We ran transition-state theory on r²SCAN+rVV10 on diethylzinc adsorbed on a full inhibitor layer of aniline (bound by aniline + OH* → C6H6N* + H2O; 4.2 per nm²), less one molecule per cell, on amorphous HfO₂ surface with an OH density of 6.7 nm⁻² (in-plane cell area 1.19 nm²) (remark: not checked against measurements; one patch of a glass that a learned potential made; with estimated vibrations) and found that its Arrhenius activation energy of molecular desorption (250 °C) is 0.69 eV, its log10 of the prefactor of molecular desorption in s⁻¹ (250 °C) is 17.0, its log10 of the rate constant of molecular desorption in s⁻¹ (150 °C) is 8.8, its log10 of the rate constant of molecular desorption in s⁻¹ (250 °C) is 10.4 and its log10 of the rate constant of molecular desorption in s⁻¹ (350 °C) is 11.4.

When the reaction [C4H9O3P]H* + HfCl4 → [C4H9O3P]HfCl3* + HCl at a full inhibitor layer of butylphosphonic acid (bound by BuPO3H2 + OH* → PC4H10O3* + H2O; 1.4 per nm²) on model native oxide of W: a-WO₃, 4.1 OH nm⁻² (1.46 nm² surface unit cell, gas-phase pressure of 10 Pa) is calculated with transition-state theory on ωB97M-V//r²SCAN+rVV10 (remark: not checked against measurements; an unconfirmed saddle; one patch of a glass that a learned potential made; with estimated vibrations), the log10 of the net rate per site in s⁻¹, ignoring competing reactions (150 °C) is 4.2, the log10 of the net rate per site in s⁻¹, ignoring competing reactions (250 °C) is 4.1 and the log10 of the net rate per site in s⁻¹, ignoring competing reactions (350 °C) is 4.0.

When the reaction Co(CO)2* + H2 → CoH(CO)2* + H* (with that H on an atom that held the fragment) on product state of O-H* + CoCp(CO)2 → O-Co(CO)₂* + CpH on a-SiO₂ at 4.1 OH nm⁻² (in-plane cell area 1.45 nm²) is calculated with r²SCAN+rVV10 (remark: one patch of a glass that a learned potential made; other bonds change too; the precursor's own reaction is doubtful; the slab has a lower form), the length of the new H-O bond in the product is 0.98 Å and the length of the new Co-H bond in the product is 1.52 Å.

We ran transition-state theory on optB88-vdW//r²SCAN+rVV10 on the reaction C6H9* + H2O → hexyne + OH* at a full inhibitor layer of 3-hexyne (bound by hexyne → C6H9* + H*; 2.6 per nm²) on clean C54-TiSi₂(001) surface (1.57 nm² surface unit cell, gas-phase pressure of 10 Pa) (remark: r2SCAN+rVV10 missed its lab check on layers' densities and losses; the slab has a lower form; with estimated vibrations) and found that its log10 of the net rate per site in s⁻¹, ignoring competing reactions (150 °C) is -5.3, its log10 of the net rate per site in s⁻¹, ignoring competing reactions (250 °C) is -1.4, its log10 of the net rate per site in s⁻¹, ignoring competing reactions (350 °C) is 0.0 and its log10 of the net rate per site in s⁻¹, ignoring competing reactions (450 °C) is 0.4.

When the initial uptake of bis(ethylcyclopentadienyl)ruthenium with no inhibitor on Ru(0001) (clean) vs. a-Si₃N₄ (4.3 F per nm², 4.3 NH per nm²) (precursor pressure of 10 Pa) is calculated with transition-state theory on rev-vdW-DF2//r²SCAN+rVV10 (no better than guessing on published processes) (remark: this method missed its lab check on sticking probabilities; first steps on ideal surfaces, not a film's selectivity; one patch of a glass that a learned potential made; the slab has a lower form; this approach missed its lab check on selectivity; uptake on Ru(0001) may be too high), the log10 of the uptake rate on Ru(0001) over that on fluorinated Si3N4 (250 °C) is 21.3 and the log10 of the uptake rate on Ru(0001) over that on fluorinated Si3N4 (350 °C) is 18.1.

When the reaction O-H* + MoF6 → O-MoF5* + HF on hydroxylated rutile SnO₂(110) with terminal and bridging OH at 4.7 and 4.7 per nm² respectively (1.29 nm² surface unit cell, gas-phase pressure of 10 Pa) is calculated with transition-state theory on optB88-vdW//r²SCAN+rVV10 (remark: not checked against measurements; other bonds change too; sensitive to the slab's thickness), the Arrhenius activation energy of desorption of the gaseous product (250 °C) is 0.57 eV and the log10 of the rate constant of desorption of the gaseous product in s⁻¹ (250 °C) is 9.8.

When the reaction Hf(NMe2)4 → Hf(NMe2)3* + NMe2* (Hf(NMe2)4 = tetrakis(dimethylamido)hafnium) at a full inhibitor layer of (dimethylamino)trimethylsilane (bound by SiMe3(NMe2) + H* → SiC3H9* + C2H7N; 2.8 per nm²) on hydroxylated wz-ZnO(0001) slab with a bridging OH surface density of 5.6 nm⁻² (1.44 nm² surface unit cell, gas-phase pressure of 10 Pa) is calculated with transition-state theory on rev-vdW-DF2//r²SCAN+rVV10 (remark: not checked against measurements; an unconfirmed saddle; in the adsorbed product the ligand only bridges to the surface; the polar slab has an unscreened field; with estimated vibrations), the log10 of the reverse rate constant in s⁻¹ (250 °C) is 4.2.

When bis(ethylcyclopentadienyl)ruthenium adsorbed on a full inhibitor layer of aniline (bound by aniline + OH* → C6H6N* + H2O; 4.3 per nm²), less one molecule per cell, on amorphous InGaZnO₄ surface with an OH density of 6.9 nm⁻² (in-plane cell area 1.16 nm²) is calculated with optB88-vdW//r²SCAN+rVV10 (remark: not checked against measurements; crowded by its periodic images; one patch of a glass that a learned potential made; the slab has a lower form), the molecular adsorption energy (negative if bound) is -1.22 eV.

We ran HSE06-D3(BJ)//r²SCAN+rVV10 on the reaction MoCl5 → MoCl4* + Cl* at a full inhibitor layer of acetic acid (bound by AcOH + OH* → C2H3O2* + H2O; 4.1 per nm²) on amorphous MoO₃ with an OH density of 4.1 nm⁻², as a model of native Mo oxide (in-plane cell area 1.46 nm²) (remark: not checked against measurements; a structure isn't fully relaxed; from a constrained structure, not a true saddle; its electronic state is in doubt; may be too low, as electrons probably enter the slab's coarsely sampled conduction band; one patch of a glass that a learned potential made; the reference layer relaxed to a lower form; the top may be a constrained point on the way into the layer) and found that its transition-state energy (relative to the separated reactants) is -0.63 eV and its shift of the transition-state energy by the inhibitor (inhibited less uninhibited surface, each at its best site) is -0.20 eV.

When the reaction Ru(tmm)(CO)3 → C7H5O3Ru* + H* (by C-H scission; Ru(tmm)(CO)3 = tricarbonyl(trimethylenemethane)ruthenium) at a full inhibitor layer of p-toluidine (bound by toluidine → C7H8N* + ½ H2; 1.9 per nm²) on Ru(0001) (clean surface) (in-plane cell area 1.57 nm²) is calculated with r²SCAN+rVV10 (remark: not checked against measurements; the inhibitors move aside, over an unknown barrier), the transition-state energy (relative to the separated reactants) is 0.73 eV, the activation barrier (from the adsorbed state) is 1.33 eV and the shift of the transition-state energy by the inhibitor (inhibited less uninhibited surface, each at its best site) is 4.36 eV.

When the reaction [C4H9S]* + Hf(NMe2)4 → NMe2* + [C4H9S]Hf(NMe2)3 (Hf(NMe2)4 = tetrakis(dimethylamido)hafnium) at a full inhibitor layer of butanethiol (bound by BuSH → C4H9S* + H*; 4.4 per nm²), less one molecule per cell, on clean (010) surface of orthorhombic NiSi (Pnma, b < a and b < c) (in-plane cell area 1.13 nm²) is calculated with r²SCAN+rVV10 (remark: not checked against measurements; crowded by its periodic images; from a constrained structure, not a true saddle; the reference layer relaxed to a lower form; the slab has a lower form), the activation barrier (from the adsorbed state) is 1.80 eV.

We ran RPBE//r²SCAN+rVV10 on the reaction C2H5S* → C2H5* + S* at a full inhibitor layer of diethyl sulfide (bound by Et2S → C2H5S* + C2H5*; 2.2 per nm²) on pristine TiN(100) (in-plane cell area 1.78 nm²) (remark: r2SCAN+rVV10 missed its lab check on layers' densities and losses; the products may lie far above their lowest places; the reference surface relaxed to a lower form) and found that its reaction energy (to the adsorbed products) is 0.94 eV.

When the reaction HfCp(NMe2)3 → Hf(C5H5)(NMe2)2* + NMe2* (HfCp(NMe2)3 = (cyclopentadienyl)tris(dimethylamido)hafnium) at a full inhibitor layer of isopropanol (bound by iPrOH → C3H7O* + ½ H2; 3.4 per nm²), less one molecule per cell, on Cu(111) (clean surface) (in-plane cell area 1.48 nm²) is calculated with optB88-vdW//r²SCAN+rVV10 (remark: not checked against measurements; a lower path may exist; the inhibitors move aside, over an unknown barrier), the transition-state energy (relative to the separated reactants) is 1.24 eV, the activation barrier (from the adsorbed state) is 2.52 eV and the shift of the transition-state energy by the inhibitor (inhibited less uninhibited surface, each at its best site) is 1.63 eV.

We ran transition-state theory on r²SCAN+rVV10 on the reaction Si3H8 → SiH(SiH3)2* + H* on Si0.5Ge0.5(100)-(2×1), with one Cl on each dimer atom (1.22 nm² cell, gas at 10 Pa) (remark: this method missed its lab check on sticking probabilities; one random arrangement of the alloy; with estimated vibrations) and found that its log10 of the prefactor of the reaction from the adsorbed state in s⁻¹ (250 °C) is 10.8 and its log10 of the rate constant of the reaction from the adsorbed state in s⁻¹ (250 °C) is -5.0.

We ran r²SCAN+rVV10 on the reaction N-H* + HfCp(NMe2)3 → N-Hf(C5H5)(NMe2)2* + HNMe2 (HfCp(NMe2)3 = (cyclopentadienyl)tris(dimethylamido)hafnium) on β-phase Si₃N₄ (0001) facet with areal densities [Si-H] = 6.0 nm⁻² and [NH] = 6.0 nm⁻² (in-plane cell area 1.50 nm²) (remark: not checked against measurements) and found that its reaction energy (from the separated reactants to the separated products) is 0.05 eV.

We ran transition-state theory on ωB97M-V//r²SCAN+rVV10 on the reaction aniline → NHPh* + H* (by N-H scission) on Ge(100)-(2×1):H with one H per dimer atom (1.28 nm² surface unit cell, gas-phase pressure of 10 Pa) (remark: r2SCAN+rVV10 missed its lab check on sticking probabilities) and found that its Arrhenius activation energy of the reaction from the adsorbed state (250 °C) is 1.20 eV, its log10 of the rate constant of the reaction from the adsorbed state in s⁻¹ (250 °C) is -0.2, its log10 of the reverse rate constant in s⁻¹ (250 °C) is 3.7 and its log10 of the forward rate per site in s⁻¹, ignoring the reverse reaction (250 °C) is -8.5.

When the reaction O-H* + Ru(acac)3 → O-Ru(acac)2* + Hacac (Ru(acac)3 = tris(acetylacetonato)ruthenium) on amorphous RuO₂ film on Ru(0001) bearing 3.8 OH/nm² (model of the native oxide on Ru) (1.57 nm² surface unit cell, gas-phase pressure of 10 Pa) is calculated with transition-state theory on rev-vdW-DF2//r²SCAN+rVV10 (remark: this method missed its lab check on sticking probabilities; its electronic state is in doubt; one patch of a glass that a learned potential made), the Arrhenius activation energy of the reaction from the adsorbed state (250 °C) is 1.19 eV, the log10 of the rate constant of the reaction from the adsorbed state in s⁻¹ (250 °C) is 1.6, the log10 of the reverse rate constant in s⁻¹ (250 °C) is 3.5 and the log10 of the reaction probability per collision (250 °C) is -7.2.

When the reaction MoO2(acac)2 → MoO2(acac)* + acac* (MoO2(acac)2 = bis(acetylacetonato)dioxomolybdenum) on m-ZrO₂(1̄11) hydroxylated with 4.5 bridging OH nm⁻² (in-plane cell area 1.33 nm²) is calculated with r²SCAN+rVV10 (remark: this method missed its lab check on barriers; a lower path may exist; the saddle may be that of another motion), the transition-state energy (relative to the separated reactants) is -1.16 eV.

We ran optB88-vdW//r²SCAN+rVV10 on the reaction [C4H9S]* + ZrCl4 → Cl* + [C4H9S]ZrCl3 at a full inhibitor layer of butanethiol (bound by BuSH → C4H9S* + ½ H2; 6.1 per nm²) on W(110) (clean surface) (in-plane cell area 1.48 nm²) (remark: not checked against measurements; the top may be a constrained point on the way into the layer) and found that its transition-state energy (relative to the separated reactants) is 3.56 eV.

When the reaction Ru(EtCp)2 → Ru(EtCp)* + EtCp* (Ru(EtCp)2 = bis(ethylcyclopentadienyl)ruthenium) on Ir(111) (clean surface) (in-plane cell area 1.02 nm²) is calculated with r²SCAN+rVV10 (remark: crowded by its periodic images), the Bader charge of the reacting Ru atom at the transition state is 0.58 e.

We ran r²SCAN+rVV10 on tetrakis(dimethylamido)hafnium adsorbed on a full inhibitor layer of (dimethylamino)trimethylsilane (bound by SiMe3(NMe2) → SiC5H14N* + ½ H2; 1.9 per nm²) on distorted cubic TaN(100), bare (in-plane cell area 1.54 nm²) (remark: not checked against measurements; its electronic state is in doubt; the ideal slab's distortion is peculiar to this cell) and found that its molecular adsorption energy (negative if bound) is -0.98 eV.

We ran r²SCAN+rVV10 on the reaction O-[C5H13O2Si]* + MoCl5 → O-MoCl4* + [C5H13O2Si]Cl at a full inhibitor layer of trimethoxy(propyl)silane (bound by Si(nPr)(OMe)3 + H* → SiC5H13O2* + CH4O; 1.6 per nm²) on amorphous Ta₂O₅ surface with an OH density of 4.7 nm⁻² (in-plane cell area 1.27 nm²) (remark: not checked against measurements; an unconfirmed saddle; one patch of a glass that a learned potential made; the slab has a lower form) and found that its transition-state energy (relative to the separated reactants) is 0.51 eV and its activation barrier (from the adsorbed state) is 1.69 eV.

When the reaction Si(OH)(OtBu)3 → Si(OtBu)3* + OH* (Si(OH)(OtBu)3 = tris(tert-butoxy)(hydroxy)silane) at a full inhibitor layer of butanethiol (bound by BuSH → C4H9S* + ½ H2; 5.9 per nm²) on Mo(110) (clean surface) (in-plane cell area 1.54 nm²) is calculated with r²SCAN+rVV10 (remark: not checked against measurements; a structure isn't fully relaxed; a surface atom is drawn up, over an unknown barrier; from a constrained structure, not a true saddle), the transition-state energy (relative to the separated reactants) is 8.91 eV, the activation barrier (from the adsorbed state) is 9.56 eV and the shift of the transition-state energy by the inhibitor (inhibited less uninhibited surface, each at its best site) is 10.81 eV.

When the reaction N-H* + MoCl5 → N-MoCl4* + HCl at a full inhibitor layer of butanethiol (bound by BuSH + NH2* → C4H9S* + NH3; 3.4 per nm²), less one molecule per cell, on Si(100)-2×1 fully covered by H–Si–Si–NH₂ dimers with the same orientation along the row (in-plane cell area 1.18 nm²) is calculated with HSE06-D3(BJ)//r²SCAN+rVV10 (remark: not checked against measurements), the reaction energy (from the separated reactants to the adsorbed products) is -0.67 eV and the reaction energy (from the separated reactants to the separated products) is -0.35 eV.